First-principles data

| formula | space group | method | E<sub>form</sub> [eV per atom] |
|---|---|---|---|
| Sc4Co2RhZn | R-3m | r²SCAN | -0.50 |
| Co<sub>4</sub>TeO<sub>8</sub> | P-1 | r²SCAN+U | -1.15 |
| BiLuSrBaO<sub>6</sub> | Pc | r²SCAN | -2.66 |
| TlS2O6F2 | P-3 | r²SCAN+rVV10 | -1.45 |
| AmNpO<sub>5</sub> | C2/c | r²SCAN | -2.96 |
| CH<sub>2</sub>ClF | P2<sub>1</sub> | r²SCAN+rVV10 | -0.70 |
| Rh<sub>5</sub>Mn<sub>2</sub>SiB<sub>2</sub> | P4/mbm | r²SCAN | -0.66 |
| potassium lithium beryllium chloride (KLiBe2Cl6) | R-3, No. 148 | r²SCAN+rVV10 | -1.87 |
| AgFr<sub>2</sub>As | Cmcm | r²SCAN+rVV10 | -0.43 |
| CsAlP2O7 | P21/c | r²SCAN | -2.71 |
| SrAuZn2Ga | I4mm | r²SCAN | -0.49 |
| Rh<sub>4</sub>Sr<sub>3</sub>As<sub>4</sub> | Pmmm | r²SCAN | -0.89 |
| Mn<sub>2</sub>NiO<sub>4</sub> | Imma | r²SCAN+U | -1.79 |
| CoLi<sub>4</sub>H<sub>6</sub> | P4/mnc | r²SCAN | -0.37 |
| AlCu<sub>2</sub>Se<sub>3</sub> | Cc | r²SCAN | -0.57 |
| PtFeTa<sub>4</sub> | P4/mcc | r²SCAN | -0.24 |
| Pt<sub>4</sub>Ca<sub>3</sub>Si<sub>4</sub> | Immm | r²SCAN | -1.03 |
| Sr2(SeO4)F2 | C2/c | r²SCAN | -2.65 |
| Ga<sub>3</sub>IrSr<sub>3</sub> | C2/m | r²SCAN | -0.51 |
| Al<sub>4</sub>Zn<sub>3</sub>PdLa<sub>2</sub> | P-4m2 | r²SCAN | -0.57 |
| NbMnS<sub>4</sub> | C2/m | r²SCAN+rVV10 | -0.95 |
| ScNi2P2 | P-3m1 | r²SCAN | -0.98 |
| CsCuS4 | P-1 | r²SCAN+rVV10 | -0.54 |
| In<sub>2</sub>RuY<sub>4</sub> | C2/m | r²SCAN | -0.48 |